DFT results

When substitutional tin on an ruthenium site in a-Ru50Ta50 (mean of the per-site values) is calculated with PBEsol on r²SCAN geometries (remark: the same calculation in r2SCAN missed its lab check; a learned potential made the glass; only 1 site gave a value; sites were chosen for an easy hop of the host's atom), the activation energy of the vacancy hop relative to that of Ru itself (difference in barriers minus vacancy binding) is -0.80 eV.
When Pt substituting for one Al atom at a depth of 2.1 Å in Al/Co-terminated CoAl(110) is calculated with BEEF-vdW on rescaled rev-vdW-DF2 geometries (remark: the same calculation in rev-vdW-DF2 missed its lab check on pure metals), the Pt-for-Al substitution energy vs. solid platinum and aluminum is 1.72 eV.
When the gas-phase dissociative electron attachment e⁻ + Ru(chd)(CO)2 → Ru(CO)2⁻ + chd (chd: 1,3-cyclohexadiene) is calculated with B2GP-PLYP-D3(BJ)//ωB97X-D3(BJ) (remark: not checked against measurements), the 0 K thermochemical threshold energy is 1.54 eV.
We ran harmonic transition-state theory on r²SCAN+rVV10//rev-vdW-DF2 on C2H5(ads) → C2H4(ads) + H(ads) on the Rh(211) surface (remark: the same calculation in rev-vdW-DF2 missed its lab check on barriers; the slab's lower magnetic state isn't used) and found that its log10 of the forward rate constant in s⁻¹ at 200 °C is 12.3, its log10 of the forward rate constant in s⁻¹ at 300 °C is 12.4, its log10 of the forward rate constant in s⁻¹ at 400 °C is 12.5 and its log10 of the backward rate constant in site⁻¹ s⁻¹ at 300 °C and unit coverages is 7.5.
When BCl3 on the 2×1 reconstructed Si(100) surface terminated by one Cl per dimer atom (adsorbed as the whole molecule, 0.85 per square nanometre) is calculated with r²SCAN+rVV10, the d_min(B_ads···Cl_surf), nonbonded is 3.33 Å and the largest Δd(B-Cl) on adsorption is 0.003 Å.
When the reaction NiCp(NO)(g) + 2/3 Si3H8(g) → NiSi2(s) + 1/3 CpH(g) + 2/3 C2H2(g) + HCN(g) + CO(g) + 3 H2(g) is calculated with RPBE//rev-vdW-DF2 (remark: this method missed its lab check, putting depositions too far uphill), the ZPE-uncorrected reaction energy (electronic energies only) is 0.42 eV, the Gibbs free energy of reaction at 200 °C and 1 bar partial pressure of each gas is -2.59 eV, the Gibbs free energy of reaction at 300 °C and 1 bar partial pressure of each gas is -3.14 eV and the Gibbs free energy of reaction at 400 °C and 1 bar partial pressure of each gas is -3.70 eV.
We ran PBEsol on r²SCAN+rVV10 geometries on anatase TiO2 with 1 In for Ti and 1 F for O in 8 formula units (lowest arrangement found, stress-free, space group Cmm2, the ideal anatase cell's axes a ≤ b) (remark: not checked against measurements) and found that its mean Born dynamical charge of oxygen in the a direction is -2.84 e, its bb component of the Born effective charge tensor averaged over O sites is -3.21 e, its avg. O Born effective charge (BEC, cc component) is -2.80 e, its mean Born dynamical charge of fluorine in the a direction is -3.48 e, its bb component of the Born effective charge tensor averaged over F sites is -0.83 e and its avg. F Born effective charge (BEC, cc component) is -1.00 e.
We ran r²SCAN ΔSCF on r²SCAN+rVV10 geometries on a C atom (in a molecule with no bond to the surface; bonded to 2 H and 2 C; one of 2 alike) of intact adsorbed (benzene)(1,3-cyclohexadiene)ruthenium on a-SiO2 functionalized with OH at 4.1 groups/nm² (adsorbed at a surface density of 0.69 × 10¹⁴ per cm²) (remark: not checked against measurements; one small patch, and a learned potential made the glass; the surface is metastable, as it has a lower form) and found that its core-level C 1s binding-energy shift (relative to C bonded to 2 H and 2 C in gaseous Ru(C6H6)(chd)) is 0.01 eV, its initial-state part of the C 1s shift (relative to C bonded to 2 H and 2 C in gaseous Ru(C6H6)(chd)) is 0.58 eV and its final-state (screening) part of the C 1s shift (relative to C bonded to 2 H and 2 C in gaseous Ru(C6H6)(chd)) is -0.57 eV.
When an O atom (bonded to 1 Ga and 2 Zn; 2.91 Å from the defect) at an O vacancy (charge +2; the missing O was bonded to 1 In and 3 Ga; nearest metals Ga at 2.2 Å, In at 2.3 Å, Ga at 2.5 Å, Ga at 2.6 Å and Ga at 3.0 Å) in amorphous 1:3:2 indium-gallium-zinc oxide is calculated with LAK on r²SCAN geometries (remark: such values missed their lab check; a learned potential made the glass; the sign means little, as η is near 1), the ¹⁷O C_Q is 3.93 MHz.
When the coincidence interface of RuAl(110) with Al-terminated α-Al2O3(0001) (matched at 8:5 surface cells, rotated by 0°, Al2O3 strained by 2.3% and 0.3%) is calculated with r²SCAN+rVV10 (remark: not checked against measurements; an idealized interface; a lower structure may exist; the conductor's atoms have changed the termination; the interface was relaxed in a higher electronic state), the work of separation for cohesive failure in the RuAl, leaving its interfacial layer bonded to the other side is 4.81 J m-2.
We ran optB88-vdW//rev-vdW-DF2 on the reaction 3/2 RuSi(s) + Ru(tmm)(CO)3(g) → 3/2 SiO2(s) + 5/2 Ru(s) + 11/2 C(s) + 3/2 CH4(g) (tmm: trimethylenemethane) (remark: this method missed its lab check, putting depositions too far uphill) and found that its ZPE-uncorrected reaction energy (electronic energies only) is -9.39 eV, its Gibbs free energy of reaction at 200 °C and 1 bar partial pressure of each gas is -8.90 eV, its Gibbs free energy of reaction at 300 °C and 1 bar partial pressure of each gas is -8.80 eV and its Gibbs free energy of reaction at 400 °C and 1 bar partial pressure of each gas is -8.70 eV.
When a Ga atom (neighbours O at 1.79, 1.86 and 1.87 Å; H at 1.61 Å; nearest metal In at 2.99 Å; 1.61 Å from the defect) at an O vacancy holding two H (charge +2; as one H on metal and a hydroxyl; the missing O was bonded to 1 In and 2 Ga; nearest metals In at 1.8 Å, Ga at 1.8 Å, Ga at 2.7 Å, Ga at 2.9 Å and Ga at 3.5 Å) in amorphous In-Ga oxide (In:Ga = 3:1) is calculated with r2SCAN meta-GGA (remark: not checked against measurements; a learned potential made the glass; without the cell's charged background, about 0.2 eV higher per unit of positive charge; with the core hole its sign may differ), the Ga 1s binding energy shift in the initial-state approximation, relative to the Ga mean in the pristine film is 0.20 eV and the Ga 1s binding energy shift in the initial-state approximation, relative to the same atom without the defect is 0.57 eV.